PET-OMat-S (machine-learned potential) run on TaNb2Mn3 (space group P4/mmm) finished: bulk modulus = 216 GPa
rSCAN run on TiRh7 (space group Fm-3m), neutral Rh-on-Ti antisite, 32-atom cell finished: density of states N(E) averaged over approximately EF ± 0.4 eV = 1.078 states/eV per atom
DFT-PBEsol run on Au₄V (space group #69), neutral point defect Vac_Au (next to 12 Au), V-rich limit, 30-atom supercell finished: ΔEf = 0.65 eV
AM05 run on LaAuIn (space group Pnma), (001) surface, 12.3 Å film (remark: doubtful: it includes the strain energy of another functional's geometry) finished: surface formation energy = 1.21 J/m2
DFT-HSE06 run on Ba₂GaOSr (space group #123) finished: density of states N(E) averaged over approximately EF ± 0.4 eV = 0.499 states/eV per atom, GH = 22.37 GPa, Hill Young's modulus EH = 55.32 GPa, elastic stiffness c11 = 57.64 GPa, elastic stiffness c12 = 11.68 GPa, elastic stiffness c13 = 28.74 GPa
DFT-r2SCAN run on Al₃Ca₂Cu(101̄0) surface (space group #194), t_film = 9.7 Å finished: average nearest-neighbour interatomic distance = 2.831 Å, film thickness t from the outermost nuclear positions = 8.415 Å, smallest interatomic separation = 2.647 Å
DFT-PBEsol run on U2PtC2 (space group I4/mmm), (110) surface, 4.9 Å film finished: average nearest-neighbour interatomic distance = 2.148 Å, film thickness t from the outermost nuclear positions = 2.524 Å, smallest interatomic separation = 2.091 Å
DFT-r2SCAN run on PbO2 (space group Pnma), Mn substituting for Pb, 1 in 8 finished: energy of substitution = -2.29 eV